SiF3CH3 adsorbed on the Si-terminated Mo5Si3(110) surface by optB88-vdW//rev-vdW-DF2 (remark: the same calculation in rev-vdW-DF2 missed its lab check on binding energies) => ΔG of adsorption at 200 °C and a pressure of 10 Pa, harmonic adsorbate model 0.73 eV, ΔG of adsorption at 300 °C and a pressure of 10 Pa, harmonic adsorbate model 0.95 eV, ΔG of adsorption at 400 °C and a pressure of 10 Pa, harmonic adsorbate model 1.17 eV
AlCl adsorbed on the Rh(100) surface by RPBE//rev-vdW-DF2 (remark: the same calculation in rev-vdW-DF2 missed its lab check on binding energies) => ΔG of adsorption at 200 °C and a pressure of 10 Pa, harmonic adsorbate model -2.12 eV, ΔG of adsorption at 300 °C and a pressure of 10 Pa, harmonic adsorbate model -1.89 eV, ΔG of adsorption at 400 °C and a pressure of 10 Pa, harmonic adsorbate model -1.65 eV
Al(N(CH3)2)2(CH3O) adsorbed on Al-terminated D023-ZrAl3(110) by r2SCAN+rVV10//rev-vdW-DF2 (remark: the same calculation in rev-vdW-DF2 missed its lab check on binding energies) => ΔG of adsorption at 200 °C and a pressure of 10 Pa, harmonic adsorbate model -1.93 eV, ΔG of adsorption at 300 °C and a pressure of 10 Pa, harmonic adsorbate model -1.58 eV, ΔG of adsorption at 400 °C and a pressure of 10 Pa, harmonic adsorbate model -1.23 eV
AlH2Cl adsorbed on Al-terminated NiAl(100) by RPBE//rev-vdW-DF2 (remark: the same calculation in rev-vdW-DF2 missed its lab check on binding energies) => ΔG of adsorption at 200 °C and a pressure of 10 Pa, harmonic adsorbate model -0.93 eV, ΔG of adsorption at 300 °C and a pressure of 10 Pa, harmonic adsorbate model -0.67 eV, ΔG of adsorption at 400 °C and a pressure of 10 Pa, harmonic adsorbate model -0.42 eV
AlCp adsorbed on Al/Ru-terminated RuAl(110) by rev-vdW-DF2 (remark: this method missed its lab check on binding energies; an adsorbate's ring lies on the surface, and has nearly left its metal) => ΔG of adsorption at 200 °C and a pressure of 10 Pa, harmonic adsorbate model -1.66 eV, ΔG of adsorption at 300 °C and a pressure of 10 Pa, harmonic adsorbate model -1.38 eV, ΔG of adsorption at 400 °C and a pressure of 10 Pa, harmonic adsorbate model -1.10 eV
Hacac adsorbed on Co/Si-terminated CoSi2(110), Hacac: acetylacetone (enol) by r2SCAN+rVV10//rev-vdW-DF2 (remark: the same calculation in rev-vdW-DF2 missed its lab check on binding energies) => ΔG of adsorption at 200 °C and a pressure of 10 Pa, harmonic adsorbate model -0.35 eV, ΔG of adsorption at 300 °C and a pressure of 10 Pa, harmonic adsorbate model -0.02 eV, ΔG of adsorption at 400 °C and a pressure of 10 Pa, harmonic adsorbate model 0.31 eV
Ni(dmap)2 adsorbed on Ni/Si-terminated NiSi(111), dmap: 1-dimethylamino-2-propoxide by r2SCAN+rVV10//rev-vdW-DF2 (remark: the same calculation in rev-vdW-DF2 missed its lab check on binding energies; some starts fell apart, so it may be short-lived) => ΔG of adsorption at 200 °C and a pressure of 10 Pa, harmonic adsorbate model -3.72 eV, ΔG of adsorption at 300 °C and a pressure of 10 Pa, harmonic adsorbate model -3.44 eV, ΔG of adsorption at 400 °C and a pressure of 10 Pa, harmonic adsorbate model -3.17 eV
Si/Ti-terminated Ti5Si3(0001) with adsorbed SiF2I2 by optB88-vdW//rev-vdW-DF2 (remark: the same calculation in rev-vdW-DF2 missed its lab check on binding energies; the program warned about an electronic state; an adsorbate has partly split) => ΔG of adsorption at 200 °C and a pressure of 10 Pa, harmonic adsorbate model -1.37 eV, ΔG of adsorption at 300 °C and a pressure of 10 Pa, harmonic adsorbate model -1.10 eV, ΔG of adsorption at 400 °C and a pressure of 10 Pa, harmonic adsorbate model -0.83 eV
SiCl2I2* on Si-terminated HfSi(210) (cell axes b < c < a) by RPBE//rev-vdW-DF2 (remark: the same calculation in rev-vdW-DF2 missed its lab check on binding energies; a pose with a barely broken bond is lower; some starts fell apart, so it may be short-lived) => ΔG of adsorption at 200 °C and a pressure of 10 Pa, harmonic adsorbate model 0.46 eV, ΔG of adsorption at 300 °C and a pressure of 10 Pa, harmonic adsorbate model 0.72 eV, ΔG of adsorption at 400 °C and a pressure of 10 Pa, harmonic adsorbate model 0.98 eV
CH3OH adsorbed on η2-CuAl(001) terminated by Al and Cu (axes b < c < a) by RPBE//rev-vdW-DF2 (remark: the same calculation in rev-vdW-DF2 missed its lab check on binding energies) => ΔG of adsorption at 200 °C and a pressure of 10 Pa, harmonic adsorbate model 0.73 eV, ΔG of adsorption at 300 °C and a pressure of 10 Pa, harmonic adsorbate model 0.97 eV, ΔG of adsorption at 400 °C and a pressure of 10 Pa, harmonic adsorbate model 1.20 eV
Mo/Si-terminated tetragonal MoSi2(110) with adsorbed cyclo[CH2CH2CH2CH2CHCH] by rev-vdW-DF2 (remark: this method missed its lab check on binding energies) => ΔG of adsorption at 200 °C and a pressure of 10 Pa, harmonic adsorbate model 0.00 eV, ΔG of adsorption at 300 °C and a pressure of 10 Pa, harmonic adsorbate model 0.28 eV, ΔG of adsorption at 400 °C and a pressure of 10 Pa, harmonic adsorbate model 0.57 eV
CO adsorbed on the Al-terminated Ni2Al3(10-11) surface by r2SCAN+rVV10//rev-vdW-DF2 (remark: the same calculation in rev-vdW-DF2 missed its lab check on binding energies) => ΔG of adsorption at 200 °C and a pressure of 10 Pa, harmonic adsorbate model -0.41 eV, ΔG of adsorption at 300 °C and a pressure of 10 Pa, harmonic adsorbate model -0.16 eV, ΔG of adsorption at 400 °C and a pressure of 10 Pa, harmonic adsorbate model 0.09 eV
CH3CHCH2 adsorbed on the Pt(111) surface by optB88-vdW//rev-vdW-DF2 (remark: the same calculation in rev-vdW-DF2 missed its lab check on binding energies) => ΔG of adsorption at 200 °C and a pressure of 10 Pa, harmonic adsorbate model -0.14 eV, ΔG of adsorption at 300 °C and a pressure of 10 Pa, harmonic adsorbate model 0.13 eV, ΔG of adsorption at 400 °C and a pressure of 10 Pa, harmonic adsorbate model 0.40 eV
atomic Cl adsorbed on Al/Cu-terminated θ-CuAl2(101) by RPBE//rev-vdW-DF2 (remark: the same calculation in rev-vdW-DF2 missed its lab check on binding energies) => ΔG of adsorption at 200 °C and a pressure of 10 Pa, harmonic adsorbate model -2.45 eV, ΔG of adsorption at 300 °C and a pressure of 10 Pa, harmonic adsorbate model -2.25 eV, ΔG of adsorption at 400 °C and a pressure of 10 Pa, harmonic adsorbate model -2.05 eV
CH3CHCH2/ScSi(010) (Sc/Si-terminated, axis convention c < a < b) by rev-vdW-DF2 (remark: this method missed its lab check on binding energies) => ΔG of adsorption at 200 °C and a pressure of 10 Pa, harmonic adsorbate model 0.42 eV, ΔG of adsorption at 300 °C and a pressure of 10 Pa, harmonic adsorbate model 0.68 eV, ΔG of adsorption at 400 °C and a pressure of 10 Pa, harmonic adsorbate model 0.94 eV
AlH2(dmap) adsorbed on Ni(111), dmap: 1-dimethylamino-2-propoxide by RPBE//rev-vdW-DF2 (remark: the same calculation in rev-vdW-DF2 missed its lab check on binding energies; some starts fell apart, so it may be short-lived) => ΔG of adsorption at 200 °C and a pressure of 10 Pa, harmonic adsorbate model 0.63 eV, ΔG of adsorption at 300 °C and a pressure of 10 Pa, harmonic adsorbate model 0.91 eV, ΔG of adsorption at 400 °C and a pressure of 10 Pa, harmonic adsorbate model 1.19 eV
Si(CH3)3(OH) adsorbed on the W(110) surface by r2SCAN+rVV10//rev-vdW-DF2 (remark: the same calculation in rev-vdW-DF2 missed its lab check on binding energies) => ΔG of adsorption at 200 °C and a pressure of 10 Pa, harmonic adsorbate model 0.04 eV, ΔG of adsorption at 300 °C and a pressure of 10 Pa, harmonic adsorbate model 0.30 eV, ΔG of adsorption at 400 °C and a pressure of 10 Pa, harmonic adsorbate model 0.55 eV
SiBrI3 adsorbed on silicon-terminated ZrSi2(021) (lattice axes c < a < b) by optB88-vdW//rev-vdW-DF2 (remark: the same calculation in rev-vdW-DF2 missed its lab check on binding energies; an adsorbed state has a lower form, perhaps behind a barrier; some starts fell apart, so it may be short-lived) => ΔG of adsorption at 200 °C and a pressure of 10 Pa, harmonic adsorbate model 0.28 eV, ΔG of adsorption at 300 °C and a pressure of 10 Pa, harmonic adsorbate model 0.53 eV, ΔG of adsorption at 400 °C and a pressure of 10 Pa, harmonic adsorbate model 0.78 eV